Relaxed structures from a DFT study of Be on Si's site at the Si core of the basal 30° Shockley partial in SiC (P63mc)

They can include metastable forms and reference structures, such as a clean host or a free molecule. Learned potentials proposed many of the starting structures, and made any amorphous part.

The defect in the perfect supercell (BeC448Si447, charge +2), relaxed in r2SCAN:
896
Lattice="18.6574 -20.1532 -1.5388 18.6574 20.1532 1.5388 0 0 12.3107" pbc="T T T"
Si 17.772 -17.635 0
C 17.768 -15.739 -0.001
Si 15.992 -15.115 -0.001
Si 21.322 -15.115 -0.001
C 15.991 -13.227 0
C 21.322 -13.227 0
Si 14.215 -12.595 -0.001
Si 19.545 -12.595 -0.001
Si 24.876 -12.595 -0.001
C 14.214 -10.701 0
C 19.545 -10.701 0
C 24.876 -10.701 0
Si 10.661 -10.077 0
Si 15.992 -10.077 0
Si 21.323 -10.077 0.001
Si 26.654 -10.077 0.001
C 10.66 -8.189 0
C 15.991 -8.189 0
C 21.322 -8.189 0
C 26.653 -8.189 0.001
Si 7.106 -7.559 0
Si 12.437 -7.558 0
Si 17.768 -7.557 0
Si 23.1 -7.558 0.001
Si 28.431 -7.558 0.002
C 7.104 -5.664 -0.001
C 12.436 -5.663 0
C 17.768 -5.663 0
C 23.1 -5.663 0
C 28.431 -5.663 0.001
Si 5.325 -5.039 -0.002
Si 10.659 -5.039 -0.001
Si 15.991 -5.039 -0.001
Si 21.322 -5.039 0
Si 26.653 -5.039 0
Si 31.985 -5.039 0.002
C 5.334 -3.151 -0.004
C 10.659 -3.151 -0.001
C 15.991 -3.151 0
C 21.323 -3.151 0
C 26.654 -3.151 0.001
C 31.985 -3.151 0.003
Si 3.542 -2.504 -0.017
Si 8.882 -2.518 -0.002
Si 14.214 -2.519 -0.001
Si 19.545 -2.519 0
Si 24.876 -2.519 0
Si 30.208 -2.518 0.002
C 3.552 -0.621 -0.004
C 8.882 -0.625 -0.001
C 14.214 -0.625 0
C 19.546 -0.626 0
C 24.877 -0.625 0.001
C 30.208 -0.625 0.002
C 35.54 -0.626 0.003
Si 0.015 -0.011 0.019
Si 5.327 0.003 -0.001
Si 10.661 0 0
Si 15.992 -0.001 0
Si 21.323 -0.001 0.001
Si 26.654 0 0.001
Si 31.986 0.001 0.003
C 18.656 -18.265 1.54
Si 20.433 -17.636 1.536
C 15.103 -15.739 1.538
C 20.434 -15.739 1.538
Si 18.657 -15.116 1.537
C 13.326 -13.227 1.539
C 18.657 -13.227 1.539
C 23.988 -13.226 1.539
Si 16.88 -12.595 1.538
Si 22.21 -12.595 1.538
C 11.549 -10.701 1.539
C 16.88 -10.701 1.539
C 22.211 -10.701 1.539
Si 13.326 -10.077 1.539
Si 18.657 -10.077 1.539
Si 23.988 -10.077 1.54
C 7.994 -8.189 1.538
C 13.325 -8.189 1.538
C 18.657 -8.189 1.539
C 23.988 -8.189 1.539
C 29.319 -8.189 1.54
Si 9.771 -7.558 1.539
Si 15.103 -7.557 1.539
Si 20.434 -7.557 1.539
Si 25.765 -7.558 1.54
C 9.769 -5.663 1.538
C 15.102 -5.663 1.538
C 20.434 -5.663 1.539
C 25.765 -5.663 1.54
C 31.096 -5.664 1.54
Si 7.992 -5.038 1.538
Si 13.325 -5.039 1.538
Si 18.656 -5.039 1.538
Si 23.988 -5.039 1.539
Si 29.319 -5.039 1.54
C 7.992 -3.15 1.538
C 13.325 -3.151 1.538
C 18.657 -3.151 1.539
C 23.989 -3.151 1.54
C 29.32 -3.151 1.54
Si 6.213 -2.515 1.537
Si 11.548 -2.519 1.538
Si 16.879 -2.519 1.538
Si 22.211 -2.519 1.539
Si 27.542 -2.519 1.54
Si 32.876 -2.518 1.542
C 0.89 -0.632 1.539
C 6.216 -0.623 1.538
C 11.548 -0.625 1.538
C 16.88 -0.625 1.539
C 22.212 -0.625 1.539
C 27.543 -0.625 1.54
C 32.874 -0.625 1.54
Si 2.637 -0.015 1.536
Si 7.994 0.001 1.538
Si 13.326 -0.001 1.539
Si 18.658 -0.001 1.539
Si 23.989 -0.001 1.54
Si 29.32 0 1.541
Si 34.655 -0.001 1.541
C 2.668 1.885 1.538
C 7.995 1.888 1.538
C 13.326 1.887 1.539
C 18.657 1.887 1.539
C 23.988 1.887 1.539
C 29.319 1.888 1.539
C 34.65 1.887 1.539
Si 4.439 2.519 1.538
Si 9.772 2.52 1.539
Si 15.103 2.519 1.539
Si 20.434 2.518 1.54
Si 25.765 2.519 1.54
Si 31.096 2.52 1.54
C 4.442 4.414 1.538
C 9.772 4.413 1.538
C 15.103 4.412 1.539
C 20.434 4.412 1.539
C 25.765 4.413 1.539
C 31.095 4.414 1.539
Si 7.995 5.038 1.538
Si 13.326 5.037 1.538
Si 18.657 5.036 1.538
Si 23.987 5.037 1.538
Si 29.318 5.038 1.538
C 7.995 6.926 1.539
C 13.326 6.925 1.539
C 18.657 6.924 1.539
C 23.988 6.925 1.539
C 29.318 6.926 1.539
Si 11.549 7.557 1.539
Si 16.88 7.555 1.539
Si 22.21 7.555 1.538
Si 27.541 7.557 1.538
C 16.88 9.449 1.54
C 22.21 9.449 1.539
C 11.55 9.451 1.54
C 27.541 9.452 1.539
Si 13.327 10.075 1.541
Si 18.657 10.073 1.54
Si 23.987 10.073 1.539
C 13.326 11.963 1.54
C 18.656 11.96 1.54
C 23.986 11.962 1.538
Si 15.104 12.594 1.541
Si 20.431 12.592 1.537
C 15.104 14.488 1.54
C 20.431 14.482 1.535
Si 18.659 15.135 1.55
C 18.657 16.988 1.522
Si 16.905 17.636 1.556
Si 17.77 -17.634 3.076
C 17.768 -15.739 3.078
Si 15.992 -15.115 3.076
Si 21.321 -15.115 3.076
C 15.991 -13.227 3.077
C 21.322 -13.227 3.078
Si 14.214 -12.595 3.077
Si 19.545 -12.595 3.077
Si 24.876 -12.595 3.077
C 14.214 -10.701 3.077
C 19.545 -10.701 3.078
C 24.876 -10.701 3.078
Si 10.661 -10.077 3.078
Si 15.992 -10.077 3.078
Si 21.323 -10.077 3.078
Si 26.654 -10.077 3.079
C 10.66 -8.189 3.077
C 15.991 -8.189 3.077
C 21.322 -8.189 3.078
C 26.653 -8.189 3.078
Si 7.105 -7.559 3.077
Si 12.437 -7.558 3.077
Si 17.768 -7.557 3.078
Si 23.1 -7.557 3.078
Si 28.431 -7.558 3.079
C 7.104 -5.663 3.077
C 12.436 -5.663 3.077
C 17.768 -5.663 3.078
C 23.1 -5.663 3.078
C 28.431 -5.663 3.079
Si 5.324 -5.04 3.077
Si 10.658 -5.039 3.077
Si 15.991 -5.039 3.077
Si 21.322 -5.039 3.077
Si 26.653 -5.039 3.078
Si 31.985 -5.039 3.079
C 5.33 -3.151 3.076
C 10.659 -3.151 3.077
C 15.991 -3.151 3.077
C 21.323 -3.151 3.078
C 26.654 -3.151 3.079
C 31.985 -3.151 3.079
Si 3.536 -2.503 3.091
Si 8.882 -2.518 3.076
Si 14.214 -2.519 3.077
Si 19.545 -2.519 3.077
Si 24.876 -2.519 3.078
Si 30.208 -2.518 3.078
C 3.551 -0.621 3.079
C 8.882 -0.624 3.077
C 14.214 -0.625 3.077
C 19.546 -0.626 3.078
C 24.877 -0.625 3.078
C 30.208 -0.625 3.079
C 35.539 -0.627 3.079
Si 0.013 -0.012 3.058
Si 5.326 0.003 3.076
Si 10.661 0 3.077
Si 15.992 -0.001 3.078
Si 21.323 -0.001 3.078
Si 26.654 0 3.079
Si 31.986 0 3.079
C 5.33 1.889 3.077
C 10.66 1.888 3.077
C 15.991 1.887 3.078
C 21.323 1.887 3.078
C 26.654 1.887 3.078
C 31.984 1.888 3.078
Si 7.106 2.521 3.077
Si 12.438 2.519 3.078
Si 17.769 2.518 3.078
Si 23.1 2.519 3.079
Si 28.431 2.52 3.079
Si 33.763 2.52 3.078
C 7.107 4.414 3.077
C 12.437 4.413 3.078
C 17.768 4.412 3.078
C 23.099 4.412 3.078
C 28.43 4.413 3.078
Si 5.329 5.039 3.076
Si 10.66 5.038 3.077
Si 15.991 5.036 3.077
Si 21.322 5.036 3.077
Si 26.653 5.037 3.077
Si 31.984 5.038 3.077
C 10.661 6.926 3.078
C 15.991 6.924 3.078
C 21.322 6.924 3.078
C 26.653 6.926 3.078
Si 8.884 7.557 3.077
Si 14.214 7.556 3.078
Si 19.545 7.555 3.078
Si 24.876 7.556 3.077
Si 30.206 7.558 3.077
C 19.545 9.448 3.079
C 8.884 9.452 3.078
C 14.215 9.45 3.079
C 24.875 9.45 3.078
Si 10.662 10.075 3.079
Si 15.992 10.074 3.079
Si 21.321 10.072 3.079
Si 26.652 10.075 3.078
C 15.992 11.962 3.079
C 21.32 11.961 3.078
Si 12.439 12.595 3.079
Si 17.769 12.597 3.079
Si 23.097 12.588 3.077
C 17.768 14.486 3.078
C 23.101 14.483 3.076
Si 15.996 15.115 3.079
Si 21.303 15.1 3.077
C 15.993 17 3.08
C 21.445 16.954 3.071
Be 19.369 17.73 3.098
C 18.657 -18.265 4.616
Si 20.433 -17.632 4.616
C 15.103 -15.739 4.616
C 20.433 -15.739 4.616
Si 18.656 -15.114 4.615
C 13.326 -13.227 4.616
C 18.657 -13.226 4.616
C 23.988 -13.226 4.616
Si 16.88 -12.595 4.616
Si 22.21 -12.595 4.616
C 11.549 -10.701 4.616
C 16.88 -10.701 4.616
C 22.211 -10.701 4.617
Si 13.326 -10.077 4.617
Si 18.657 -10.077 4.617
Si 23.988 -10.077 4.617
C 7.994 -8.189 4.616
C 13.325 -8.189 4.616
C 18.657 -8.189 4.616
C 23.988 -8.189 4.617
C 29.319 -8.189 4.617
Si 9.771 -7.558 4.616
Si 15.103 -7.557 4.617
Si 20.434 -7.557 4.617
Si 25.765 -7.558 4.618
C 9.77 -5.663 4.615
C 15.102 -5.663 4.616
C 20.434 -5.663 4.617
C 25.765 -5.663 4.617
C 31.096 -5.664 4.618
Si 7.992 -5.039 4.616
Si 13.325 -5.039 4.615
Si 18.656 -5.039 4.616
Si 23.988 -5.039 4.617
Si 29.319 -5.039 4.618
C 7.993 -3.151 4.614
C 13.325 -3.151 4.616
C 18.657 -3.151 4.617
C 23.989 -3.151 4.617
C 29.32 -3.151 4.618
Si 6.216 -2.515 4.62
Si 11.548 -2.519 4.615
Si 16.879 -2.519 4.616
Si 22.211 -2.519 4.617
Si 27.542 -2.519 4.617
Si 32.875 -2.518 4.616
C 0.888 -0.626 4.616
C 6.217 -0.624 4.616
C 11.548 -0.625 4.616
C 16.88 -0.625 4.617
C 22.212 -0.626 4.617
C 27.543 -0.625 4.617
C 32.873 -0.625 4.618
Si 2.66 0.003 4.615
Si 7.995 0.001 4.615
Si 13.326 0 4.617
Si 18.658 -0.001 4.617
Si 23.989 -0.001 4.617
Si 29.32 0 4.618
Si 34.653 -0.001 4.615
C 2.664 1.889 4.616
C 7.995 1.888 4.616
C 13.326 1.887 4.616
C 18.657 1.887 4.617
C 23.988 1.887 4.617
C 29.319 1.888 4.617
C 34.649 1.888 4.617
Si 4.441 2.521 4.616
Si 9.772 2.52 4.616
Si 15.103 2.519 4.617
Si 20.434 2.518 4.617
Si 25.765 2.519 4.617
Si 31.097 2.52 4.617
C 4.441 4.414 4.616
C 9.772 4.413 4.616
C 15.103 4.412 4.617
C 20.434 4.412 4.617
C 25.765 4.413 4.616
C 31.095 4.414 4.616
Si 7.995 5.038 4.615
Si 13.326 5.037 4.616
Si 18.657 5.036 4.616
Si 23.987 5.037 4.616
Si 29.318 5.038 4.616
C 7.995 6.926 4.617
C 13.326 6.925 4.617
C 18.657 6.924 4.617
C 23.988 6.925 4.617
C 29.318 6.926 4.617
Si 11.549 7.557 4.616
Si 16.88 7.555 4.616
Si 22.21 7.555 4.616
Si 27.541 7.557 4.616
C 16.88 9.449 4.617
C 22.21 9.45 4.617
C 11.549 9.451 4.617
C 27.541 9.452 4.616
Si 13.327 10.075 4.618
Si 18.656 10.073 4.618
Si 23.987 10.073 4.617
C 13.326 11.963 4.618
C 18.655 11.96 4.617
C 23.986 11.962 4.617
Si 15.104 12.595 4.618
Si 20.43 12.594 4.619
C 15.104 14.489 4.618
C 20.43 14.484 4.618
Si 18.657 15.141 4.609
C 18.657 16.994 4.618
Si 16.906 17.632 4.612
Si 19.537 17.635 6.126
Si 17.77 -17.633 6.155
C 17.768 -15.739 6.155
Si 15.991 -15.114 6.154
Si 21.321 -15.114 6.154
C 15.991 -13.227 6.155
C 21.322 -13.226 6.155
Si 14.214 -12.595 6.155
Si 19.545 -12.595 6.154
Si 24.876 -12.595 6.155
C 14.214 -10.701 6.155
C 19.545 -10.701 6.155
C 24.876 -10.701 6.156
Si 10.661 -10.077 6.156
Si 15.992 -10.077 6.156
Si 21.323 -10.077 6.156
Si 26.654 -10.077 6.157
C 10.66 -8.189 6.155
C 15.991 -8.189 6.155
C 21.322 -8.188 6.155
C 26.654 -8.189 6.156
Si 7.106 -7.558 6.155
Si 12.437 -7.558 6.155
Si 17.768 -7.557 6.156
Si 23.1 -7.557 6.156
Si 28.431 -7.558 6.157
C 7.105 -5.663 6.155
C 12.436 -5.663 6.154
C 17.768 -5.663 6.155
C 23.1 -5.663 6.156
C 28.431 -5.663 6.157
Si 5.328 -5.039 6.154
Si 10.659 -5.039 6.154
Si 15.99 -5.039 6.155
Si 21.322 -5.039 6.155
Si 26.653 -5.039 6.156
Si 31.985 -5.038 6.156
C 5.328 -3.151 6.155
C 10.659 -3.151 6.154
C 15.991 -3.151 6.155
C 21.323 -3.151 6.156
C 26.655 -3.151 6.157
C 31.985 -3.151 6.158
Si 3.55 -2.518 6.155
Si 8.882 -2.518 6.155
Si 14.214 -2.519 6.154
Si 19.545 -2.519 6.155
Si 24.876 -2.519 6.156
Si 30.208 -2.518 6.156
C 3.552 -0.624 6.154
C 8.883 -0.625 6.154
C 14.214 -0.625 6.155
C 19.546 -0.626 6.156
C 24.877 -0.625 6.156
C 30.208 -0.625 6.157
C 35.538 -0.625 6.156
Si 0 0 6.152
Si 5.328 0.002 6.154
Si 10.661 0 6.155
Si 15.992 -0.001 6.156
Si 21.323 -0.001 6.156
Si 26.655 0 6.157
Si 31.986 0 6.157
C 5.33 1.889 6.154
C 10.66 1.888 6.155
C 15.991 1.887 6.155
C 21.323 1.887 6.156
C 26.654 1.887 6.156
C 31.984 1.888 6.156
Si 7.107 2.521 6.155
Si 12.438 2.519 6.155
Si 17.769 2.518 6.156
Si 23.1 2.519 6.156
Si 28.431 2.52 6.156
Si 33.762 2.52 6.155
C 7.107 4.414 6.155
C 12.437 4.413 6.155
C 17.768 4.412 6.155
C 23.099 4.412 6.155
C 28.43 4.413 6.155
Si 5.329 5.039 6.154
Si 10.66 5.038 6.154
Si 15.991 5.036 6.155
Si 21.322 5.036 6.155
Si 26.653 5.038 6.155
Si 31.983 5.039 6.154
C 10.661 6.926 6.156
C 15.991 6.924 6.156
C 21.322 6.924 6.156
C 26.653 6.926 6.155
Si 8.884 7.558 6.155
Si 14.214 7.556 6.155
Si 19.545 7.555 6.155
Si 24.876 7.556 6.155
Si 30.206 7.558 6.155
C 19.545 9.449 6.156
C 8.884 9.452 6.156
C 14.214 9.45 6.156
C 24.876 9.451 6.156
Si 10.662 10.075 6.157
Si 15.992 10.074 6.157
Si 21.322 10.074 6.157
Si 26.653 10.075 6.156
C 15.991 11.961 6.156
C 21.321 11.962 6.155
Si 12.439 12.595 6.157
Si 17.769 12.595 6.156
Si 23.097 12.594 6.156
C 17.769 14.483 6.156
C 23.097 14.489 6.155
Si 15.996 15.115 6.155
Si 21.319 15.114 6.152
C 15.991 17.002 6.158
C 21.319 17.001 6.158
C 18.657 -18.265 7.693
Si 20.434 -17.632 7.694
C 15.103 -15.739 7.694
C 20.433 -15.738 7.693
Si 18.656 -15.114 7.693
C 13.326 -13.227 7.694
C 18.657 -13.226 7.694
C 23.988 -13.226 7.694
Si 16.88 -12.595 7.693
Si 22.21 -12.595 7.693
C 11.549 -10.701 7.694
C 16.88 -10.701 7.694
C 22.211 -10.701 7.694
Si 13.326 -10.077 7.695
Si 18.657 -10.077 7.695
Si 23.988 -10.077 7.695
C 7.995 -8.189 7.694
C 13.325 -8.189 7.694
C 18.657 -8.189 7.694
C 23.988 -8.189 7.694
C 29.319 -8.189 7.695
Si 9.772 -7.558 7.694
Si 15.103 -7.557 7.694
Si 20.434 -7.557 7.695
Si 25.765 -7.558 7.695
C 9.771 -5.663 7.693
C 15.102 -5.663 7.694
C 20.434 -5.663 7.694
C 25.765 -5.663 7.695
C 31.097 -5.663 7.696
Si 7.994 -5.039 7.693
Si 13.325 -5.039 7.693
Si 18.656 -5.039 7.694
Si 23.987 -5.039 7.694
Si 29.319 -5.039 7.695
C 7.994 -3.151 7.693
C 13.325 -3.151 7.694
C 18.657 -3.151 7.694
C 23.989 -3.151 7.695
C 29.321 -3.151 7.696
Si 6.217 -2.518 7.692
Si 11.548 -2.519 7.693
Si 16.879 -2.519 7.694
Si 22.211 -2.519 7.694
Si 27.542 -2.518 7.695
Si 32.874 -2.517 7.696
C 0.889 -0.624 7.693
C 6.218 -0.624 7.693
C 11.548 -0.625 7.694
C 16.88 -0.625 7.694
C 22.212 -0.626 7.695
C 27.543 -0.625 7.695
C 32.873 -0.625 7.696
Si 2.664 0.002 7.693
Si 7.995 0.001 7.694
Si 13.326 0 7.694
Si 18.658 -0.001 7.695
Si 23.989 0 7.695
Si 29.321 0 7.696
Si 34.651 0 7.695
C 2.665 1.889 7.693
C 7.995 1.888 7.693
C 13.326 1.887 7.694
C 18.657 1.887 7.694
C 23.988 1.887 7.694
C 29.319 1.888 7.695
C 34.649 1.888 7.694
Si 4.441 2.521 7.694
Si 9.772 2.52 7.694
Si 15.103 2.519 7.694
Si 20.434 2.518 7.695
Si 25.765 2.519 7.695
Si 31.097 2.52 7.695
C 4.441 4.415 7.693
C 9.772 4.413 7.694
C 15.103 4.412 7.694
C 20.434 4.412 7.694
C 25.765 4.413 7.694
C 31.096 4.414 7.694
Si 7.995 5.038 7.693
Si 13.326 5.037 7.693
Si 18.657 5.036 7.694
Si 23.987 5.037 7.694
Si 29.318 5.038 7.694
C 7.995 6.926 7.694
C 13.326 6.925 7.695
C 18.657 6.924 7.695
C 23.988 6.925 7.694
C 29.318 6.926 7.694
Si 11.549 7.557 7.694
Si 16.88 7.556 7.694
Si 22.21 7.556 7.694
Si 27.541 7.557 7.694
C 16.88 9.45 7.695
C 22.211 9.45 7.694
C 11.55 9.451 7.695
C 27.541 9.452 7.694
Si 13.327 10.075 7.696
Si 18.657 10.073 7.696
Si 23.987 10.075 7.695
C 13.327 11.963 7.695
C 18.657 11.961 7.695
C 23.987 11.963 7.694
Si 15.105 12.594 7.696
Si 20.433 12.594 7.695
C 15.104 14.489 7.696
C 20.434 14.488 7.693
Si 18.657 15.117 7.69
C 18.659 17.003 7.694
Si 16.884 17.635 7.692
Si 17.77 -17.633 9.235
C 17.768 -15.739 9.232
Si 15.992 -15.114 9.232
Si 21.321 -15.115 9.232
C 15.991 -13.226 9.233
C 21.322 -13.226 9.233
Si 14.214 -12.595 9.232
Si 19.545 -12.595 9.232
Si 24.876 -12.595 9.232
C 14.214 -10.701 9.233
C 19.545 -10.701 9.233
C 24.876 -10.701 9.233
Si 10.661 -10.077 9.233
Si 15.992 -10.077 9.233
Si 21.323 -10.077 9.234
Si 26.654 -10.077 9.234
C 10.66 -8.189 9.232
C 15.991 -8.189 9.233
C 21.322 -8.189 9.233
C 26.654 -8.189 9.234
Si 7.106 -7.558 9.233
Si 12.437 -7.558 9.233
Si 17.768 -7.557 9.233
Si 23.1 -7.557 9.234
Si 28.431 -7.558 9.235
C 7.106 -5.664 9.232
C 12.436 -5.663 9.232
C 17.768 -5.663 9.233
C 23.1 -5.663 9.233
C 28.431 -5.663 9.234
Si 5.329 -5.039 9.231
Si 10.659 -5.039 9.232
Si 15.99 -5.039 9.232
Si 21.322 -5.039 9.233
Si 26.653 -5.039 9.233
Si 31.985 -5.038 9.236
C 5.329 -3.151 9.23
C 10.659 -3.151 9.232
C 15.991 -3.151 9.233
C 21.323 -3.151 9.233
C 26.655 -3.151 9.234
C 31.987 -3.151 9.236
Si 3.552 -2.517 9.229
Si 8.883 -2.518 9.23
Si 14.214 -2.519 9.232
Si 19.545 -2.519 9.233
Si 24.876 -2.519 9.233
Si 30.208 -2.518 9.236
C 3.553 -0.624 9.231
C 8.883 -0.625 9.232
C 14.214 -0.625 9.233
C 19.546 -0.626 9.233
C 24.877 -0.625 9.234
C 30.208 -0.625 9.235
C 35.539 -0.625 9.234
Si 0.001 0.001 9.236
Si 5.329 0.002 9.232
Si 10.661 0 9.233
Si 15.992 -0.001 9.233
Si 21.323 -0.001 9.234
Si 26.655 0 9.235
Si 31.987 0.001 9.235
C 5.33 1.889 9.232
C 10.66 1.888 9.232
C 15.991 1.887 9.233
C 21.323 1.887 9.233
C 26.654 1.887 9.233
C 31.984 1.888 9.234
Si 7.107 2.521 9.233
Si 12.438 2.519 9.233
Si 17.769 2.518 9.233
Si 23.1 2.519 9.234
Si 28.431 2.52 9.234
Si 33.762 2.52 9.234
C 7.107 4.414 9.232
C 12.437 4.413 9.233
C 17.768 4.412 9.233
C 23.099 4.412 9.233
C 28.43 4.413 9.233
Si 5.33 5.039 9.232
Si 10.66 5.038 9.232
Si 15.991 5.036 9.232
Si 21.322 5.036 9.232
Si 26.653 5.038 9.232
Si 31.983 5.039 9.232
C 10.661 6.926 9.233
C 15.991 6.925 9.233
C 21.322 6.924 9.233
C 26.653 6.926 9.233
Si 8.884 7.558 9.232
Si 14.214 7.556 9.233
Si 19.545 7.555 9.233
Si 24.876 7.557 9.232
Si 30.206 7.558 9.232
C 19.546 9.449 9.234
C 8.884 9.452 9.234
C 14.215 9.451 9.234
C 24.876 9.451 9.233
Si 10.662 10.075 9.235
Si 15.992 10.074 9.235
Si 21.322 10.074 9.234
Si 26.653 10.075 9.233
C 15.992 11.963 9.234
C 21.322 11.963 9.233
Si 12.439 12.595 9.235
Si 17.77 12.594 9.234
Si 23.099 12.594 9.233
C 17.77 14.489 9.234
C 23.098 14.489 9.232
Si 15.994 15.115 9.235
Si 21.321 15.114 9.231
C 15.993 17.002 9.235
C 21.322 17.002 9.231
Si 19.549 17.637 9.231
C 18.656 -18.266 10.769
Si 20.433 -17.635 10.774
C 15.103 -15.739 10.771
C 20.434 -15.739 10.771
Si 18.657 -15.115 10.771
C 13.326 -13.227 10.772
C 18.657 -13.227 10.772
C 23.988 -13.226 10.772
Si 16.88 -12.595 10.771
Si 22.21 -12.595 10.771
C 11.549 -10.701 10.772
C 16.88 -10.701 10.772
C 22.211 -10.701 10.772
Si 13.326 -10.077 10.772
Si 18.657 -10.077 10.773
Si 23.988 -10.077 10.773
C 7.994 -8.189 10.771
C 13.325 -8.189 10.771
C 18.657 -8.189 10.772
C 23.988 -8.189 10.772
C 29.319 -8.189 10.773
Si 9.772 -7.558 10.772
Si 15.103 -7.558 10.772
Si 20.434 -7.557 10.772
Si 25.765 -7.558 10.773
C 9.77 -5.663 10.771
C 15.102 -5.663 10.771
C 20.434 -5.663 10.772
C 25.765 -5.663 10.773
C 31.096 -5.664 10.774
Si 7.993 -5.039 10.77
Si 13.325 -5.039 10.771
Si 18.656 -5.039 10.771
Si 23.988 -5.039 10.772
Si 29.319 -5.039 10.773
C 7.995 -3.151 10.771
C 13.325 -3.151 10.771
C 18.657 -3.151 10.772
C 23.989 -3.151 10.773
C 29.32 -3.151 10.774
Si 6.218 -2.515 10.764
Si 11.548 -2.519 10.771
Si 16.879 -2.519 10.771
Si 22.211 -2.519 10.772
Si 27.542 -2.519 10.773
Si 32.875 -2.516 10.778
C 0.89 -0.624 10.771
C 6.218 -0.624 10.77
C 11.548 -0.625 10.771
C 16.88 -0.625 10.772
C 22.212 -0.625 10.772
C 27.543 -0.625 10.773
C 32.874 -0.624 10.774
Si 2.662 0.003 10.77
Si 7.995 0.001 10.771
Si 13.326 -0.001 10.772
Si 18.658 -0.001 10.772
Si 23.989 -0.001 10.773
Si 29.32 0 10.774
Si 34.654 0 10.776
C 2.665 1.89 10.77
C 7.995 1.888 10.771
C 13.326 1.887 10.772
C 18.657 1.887 10.772
C 23.988 1.887 10.772
C 29.319 1.888 10.773
C 34.65 1.888 10.772
Si 4.441 2.521 10.771
Si 9.772 2.52 10.772
Si 15.103 2.519 10.772
Si 20.434 2.518 10.773
Si 25.765 2.519 10.773
Si 31.097 2.52 10.773
C 4.442 4.415 10.771
C 9.772 4.413 10.771
C 15.103 4.412 10.772
C 20.434 4.412 10.772
C 25.765 4.413 10.772
C 31.095 4.414 10.772
Si 7.995 5.038 10.771
Si 13.326 5.037 10.771
Si 18.657 5.036 10.771
Si 23.987 5.037 10.771
Si 29.318 5.038 10.771
C 7.996 6.926 10.772
C 13.326 6.925 10.772
C 18.657 6.924 10.772
C 23.988 6.925 10.772
C 29.318 6.926 10.772
Si 11.549 7.557 10.772
Si 16.88 7.555 10.772
Si 22.21 7.556 10.771
Si 27.541 7.557 10.771
C 16.88 9.45 10.773
C 22.211 9.45 10.772
C 11.55 9.451 10.773
C 27.541 9.452 10.772
Si 13.327 10.075 10.774
Si 18.658 10.073 10.773
Si 23.987 10.074 10.772
C 13.327 11.963 10.773
C 18.657 11.961 10.772
C 23.987 11.963 10.771
Si 15.105 12.594 10.774
Si 20.434 12.594 10.772
C 15.105 14.489 10.774
C 20.434 14.488 10.771
Si 18.658 15.116 10.776
C 18.66 17.003 10.77
Si 16.886 17.636 10.777
C 5.33 1.889 12.309
C 10.66 1.888 12.31
C 15.991 1.887 12.311
C 21.323 1.887 12.311
C 26.654 1.887 12.311
C 31.984 1.888 12.311
Si 7.107 2.521 12.31
Si 12.438 2.519 12.311
Si 17.769 2.518 12.311
Si 23.1 2.519 12.311
Si 28.431 2.52 12.312
Si 33.763 2.52 12.312
C 7.107 4.414 12.31
C 12.437 4.413 12.31
C 17.768 4.412 12.311
C 23.099 4.412 12.311
C 28.43 4.413 12.311
Si 5.329 5.039 12.31
Si 10.66 5.038 12.31
Si 15.991 5.036 12.31
Si 21.322 5.036 12.31
Si 26.653 5.038 12.31
Si 31.984 5.038 12.31
C 10.661 6.926 12.311
C 15.991 6.925 12.311
C 21.322 6.924 12.311
C 26.653 6.926 12.311
Si 8.884 7.558 12.31
Si 14.214 7.556 12.311
Si 19.545 7.555 12.31
Si 24.876 7.556 12.31
Si 30.206 7.558 12.31
C 19.545 9.449 12.311
C 8.884 9.452 12.311
C 14.215 9.45 12.312
C 24.876 9.45 12.31
Si 10.662 10.075 12.312
Si 15.992 10.073 12.313
Si 21.322 10.073 12.311
Si 26.653 10.075 12.311
C 15.991 11.962 12.312
C 21.322 11.961 12.31
Si 12.439 12.595 12.313
Si 17.769 12.593 12.312
Si 23.098 12.593 12.31
C 17.769 14.483 12.31
C 23.098 14.488 12.309
Si 15.997 15.115 12.315
Si 21.32 15.114 12.311
C 15.995 17.002 12.313
C 21.323 17 12.303
Si 19.545 17.638 12.337
